Calculated properties

## amorphous In-Zn oxide (In:Zn = 1:1), In atom (bonded to 6 O at 2.08 to 2.41 Å), defect-free, quenched sample 4
r²SCAN results
remark: such values missed their lab check, which had only other elements; a learned potential made the glass
¹¹⁵In quadrupolar coupling constant C_Q: 244 MHz
asymmetry η_Q of the quadrupole coupling tensor: 0.33

## amorphous In-Ga-Zn oxide (In:Ga:Zn = 3:1:1), In atom (bonded to 5 O at 2.02 to 2.24 Å), defect-free, quenched sample 1
r2SCAN with semicore states results
remark: such values missed their lab check, which had only other elements; a learned potential made the glass
¹¹⁵In quadrupolar coupling constant C_Q: -281 MHz

## InGaZnO4 in the amorphous state, In atom (bonded to 6 O; 3.92 Å from the defect) at an O vacancy holding two H (charge +2; as one H on metal and a hydroxyl; the missing O was bonded to 2 Ga and 1 Zn; nearest metals Ga at 1.8 Å, Ga at 1.9 Å, Zn at 2.5 Å, Zn at 3.9 Å and Ga at 3.9 Å)
HSE06 on r2SCAN geometries results
remark: such values missed their lab check, which had only other elements; a learned potential made the glass
¹¹⁵In quadrupolar coupling constant C_Q: -275 MHz

## a-In-Ga-O (cation ratio In:Ga = 3:1), In atom (bonded to 6 O; 3.86 Å from the defect) at interstitial H (charge -1; as a hydroxyl; nearest metals In at 2.6 Å, In at 2.7 Å, In at 2.8 Å, In at 2.9 Å and In at 3.1 Å)
LAK on r2SCAN geometries results
remark: such values missed their lab check, which had only other elements; a learned potential made the glass; it may ionize in a larger cell; metals trap two of the electrons, and in HSE06 such forms are almost never as stable as charge +1
¹¹⁵In quadrupolar coupling constant C_Q: 214 MHz

## amorphous 2:1:1 indium-gallium-zinc oxide, In atom (bonded to 4 O and 1 H; to 5 O without the defect; 2.31 Å from the defect) at an O vacancy holding one H (charge -1; as H on metal; the missing O was bonded to 2 In and 2 Zn; nearest metals Zn at 1.5 Å, Zn at 2.1 Å, In at 2.5 Å, In at 2.5 Å and In at 2.9 Å)
HSE06 on r2SCAN geometries results
remark: such values missed their lab check, which had only other elements; a learned potential made the glass; it may ionize in a larger cell; metals trap two of the electrons, and in HSE06 such forms are almost never as stable as charge +1; includes a lasting rearrangement of the glass
¹¹⁵In quadrupolar coupling constant C_Q: -166 MHz

## amorphous 5:1:3 indium-gallium-zinc oxide, In atom (bonded to 6 O at 2.07 to 2.32 Å), defect-free, quenched sample 1
r2SCAN with semicore states results
remark: such values missed their lab check, which had only other elements; a learned potential made the glass; the sign means little, as η is near 1
¹¹⁵In quadrupolar coupling constant C_Q: 240 MHz

## amorphous In-Ga-Zn oxide (In:Ga:Zn = 1:2:1), In atom (bonded to 5 O; 3.99 Å from the defect) at interstitial H (charge -1; as a hydroxyl; nearest metals Zn at 2.5 Å, Zn at 2.5 Å, Zn at 2.5 Å, Ga at 3.2 Å and Ga at 3.2 Å)
LAK on r2SCAN geometries results
remark: such values missed their lab check, which had only other elements; a learned potential made the glass; metals trap two of the electrons, and in HSE06 such forms are almost never as stable as charge +1; includes a lasting rearrangement of the glass
¹¹⁵In quadrupolar coupling constant C_Q: -132 MHz

## a-In-Ga-O (cation ratio In:Ga = 2:1), In atom (bonded to 6 O at 2.08 to 2.35 Å) (the lower in coupling of 2 such), defect-free, quenched sample 2
r2SCAN with semicore states results
remark: such values missed their lab check, which had only other elements; a learned potential made the glass
¹¹⁵In quadrupolar coupling constant C_Q: 217 MHz

## amorphous 1:1:4 indium-gallium-zinc oxide, In atom (bonded to 5 O; to 6 O without the defect; 2.42 Å from the defect) at an O vacancy (charge +2; the missing O was bonded to 2 In and 2 Zn; nearest metals Zn at 2.4 Å, In at 2.4 Å, In at 2.4 Å, Zn at 2.9 Å and Zn at 3.4 Å)
r²SCAN results
remark: such values missed their lab check, which had only other elements; a learned potential made the glass
¹¹⁵In quadrupolar coupling constant C_Q: 342 MHz
asymmetry η_Q of the quadrupole coupling tensor: 0.29

## amorphous In-Ga-Zn oxide (In:Ga:Zn = 4:1:1), In atom (bonded to 6 O at 2.12 to 2.39 Å), defect-free, quenched sample 4
HSE06 on r2SCAN geometries results
remark: such values missed their lab check, which had only other elements; a learned potential made the glass
¹¹⁵In quadrupolar coupling constant C_Q: 233 MHz

## amorphous 2:1:3 indium-gallium-zinc oxide, In atom (bonded to 6 O; 3.68 Å from the defect) at interstitial H (charge -1; as H on metal; nearest metals Zn at 1.6 Å, Zn at 1.7 Å, In at 2.9 Å, In at 3.1 Å and Zn at 3.3 Å)
r²SCAN results
remark: such values missed their lab check, which had only other elements; a learned potential made the glass; usually not the lowest form at this charge; the sign means little, as η is near 1
¹¹⁵In quadrupolar coupling constant C_Q: -162 MHz
asymmetry η_Q of the quadrupole coupling tensor: 0.94

## amorphous 2:3:1 indium-gallium-zinc oxide, In atom (bonded to 5 O; to 6 O without the defect; 2.30 Å from the defect) at an O vacancy (charge 0; the missing O was bonded to 1 In and 2 Ga; nearest metals Ga at 1.4 Å, Ga at 1.7 Å, In at 2.3 Å, Ga at 3.5 Å and Zn at 3.6 Å)
LAK on r2SCAN geometries results
remark: such values missed their lab check, which had only other elements; a learned potential made the glass
¹¹⁵In quadrupolar coupling constant C_Q: -201 MHz